DFT results

* 3R-NbSe2: MS2 DOS within ~0.2 eV of EF 0.848 states/eV per atom, mean Fermi velocity ⟨vF⟩ 2.621 10⁵ m/s
* GaBi, thin film exposing the (110) face, thickness ≈ 11 Å, P substituted for the outermost Bi: PBEsol (remark: doubtful) DOS within ~0.2 eV of EF 0.144 states/eV per atom
* cubic LuH2: r2SCAN+D3(BJ) DOS within ~0.2 eV of EF 0.183 states/eV per atom, mean Fermi velocity ⟨vF⟩ 7.644 10⁵ m/s
* trigonal C2As2Te in P-3m1, free-standing 2D crystal, 2L: PBE+D3(BJ) DOS within ~0.2 eV of EF 0.219 states/eV per atom
* CrMnP2S6 in C2, sheet, 2 layers: LDA DOS within ~0.2 eV of EF 0.267 states/eV per atom, spin polarization around the Fermi energy -39.04 %, maximum spin magnetic moment on a single atom 4.270 μB
* orthorhombic PtNiZn2 in Pmmm: PBEsol DOS within ~0.2 eV of EF 0.257 states/eV per atom, Hill-averaged shear modulus GH 70.75 GPa, Hill-averaged Young's modulus 188.3 GPa
* tetragonal CsO2 (001) in I4/mmm, 7.1 Å thin film: r²SCAN DOS within ~0.2 eV of EF 2.202 states/eV per atom
* RuRh in R-3m, (11-20) surface, 4.0 Å film: PBE DOS within ~0.2 eV of EF 1.607 states/eV per atom